Simulation summary

thermal ABC-type ALD of Al3Ta (A = Ta(CH3O)5, B = Al(CH3)3, C = H2) on Al-terminated Al3Ta(110), doses: 10 Pa for 2 s then 100 Pa for 10 s then 100 Pa for 10 s, with 5 s purges by a mean-field microkinetic model on RPBE//rev-vdW-DF2 (worse than guessing on published processes) (remark: this model missed its lab check; the model has no sink for the precursor's carbon, so any that stays limits growth; saturation is unsure, as dense layers rebuild the surface; no growth of Al3Ta, with solid TaC favoured; that may be false, as this functional puts deposition too far uphill; not yet steady) => net Al growth per cycle (100 °C) -0.031 atoms/nm², net Ta growth per cycle (100 °C) 0.00 atoms/nm²
hydroxylated monoclinic ZrO2(-111) surface (4.5 bridging OH/nm²), C atom (in C5H9O2; bonded to 2 O and C) of reacted tBuCOOH (split into C5H9O2 (on Zr) and H (on O)), coverage = 0.75/nm2 by HSE06 ΔSCF on r2SCAN+rVV10 geometries (remark: not checked against measurements; other products may be lower; less sure, as electrons probably drifted into a level that the hole pulls down) => core-level C 1s binding-energy shift (relative to C bonded to 2 O and C in gaseous tBuCOOH) -1.44 eV
the reaction MoOCl3* + Zn* → MoOCl2* + ZnCl* on Mo(110) by rev-vdW-DF2 (remark: this method missed its lab check; only an estimate, as no saddle converged) => activation barrier from the separately adsorbed reactants 0.72 eV
Cu4 cluster on Ta(110), putative global minimum, unreacted with the surface by r2SCAN+rVV10 (remark: this method missed its lab check) => binding energy per atom against isolated adatoms (positive if bound) 0.10 eV, energy to detach one atom as an isolated adatom 0.14 eV, energy per atom relative to the bulk metal -0.06 eV, binding energy per atom against free atoms (positive if bound) 4.19 eV, energy to split into adsorbed clusters of 2 and 2 atoms 0.20 eV
wurtzite AlN with 2.08% Hf on the cation sublattice and 2.08% C on the anion sublattice, zero pressure, one Al47HfCN47 SQS by DFT-PBEsol (remark: the same calculation in HSE06 missed its lab check) => calculated band gap (counting any defect levels) 3.74 eV
a vacancy of Mo in free-standing monolayer MoS2 (2H) under 2% biaxial tension by DFT-HSE06 (remark: such values missed their lab check) => transition level above valence band (0/-1) 0.94 eV, transition level below conduction band (0/-1) 0.81 eV, transition level relative to the vacuum level (0/-1) -5.34 eV, transition level above valence band (-1/-2) 1.94 eV, transition level below conduction band (-1/-2) -0.18 eV, transition level relative to the vacuum level (-1/-2) -4.34 eV
bcc W(100) under a thin melt-quenched SiOCH layer, layer of 53 atoms per nm², mean of 2 samples, 161 Å² surface cell by DFT-r2SCAN (remark: not checked against measurements; a learned potential made the layer; the bare face reconstructs in this cell; a lower electronic state was found but not used) => fraction of reflected electrons that keep their in-plane wavevector 0.44, fraction of electrons reflected into another band 0.42
amorphous Si3N4, surface groups: 4.3 NH2/nm² + 4.3 NH/nm², bis(ethylcyclopentadienyl)ruthenium adsorbed on a full inhibitor layer of methanesulfonic acid (bound by MeSO3H + NH2* → CH3SO3* + NH3; 3.4 per nm²), less one molecule per cell,, 1.16 nm² periodic slab model by transition-state theory on HSE06-D3(BJ)//r2SCAN+rVV10 (remark: not checked against measurements; one patch of a glass that a learned potential made; the slab has a lower form; with estimated vibrations) => Arrhenius activation energy of molecular desorption (250 °C) 0.87 eV, log10 of the rate constant of molecular desorption in s⁻¹ (150 °C) 7.8, log10 of the rate constant of molecular desorption in s⁻¹ (250 °C) 9.9, log10 of the rate constant of molecular desorption in s⁻¹ (350 °C) 11.2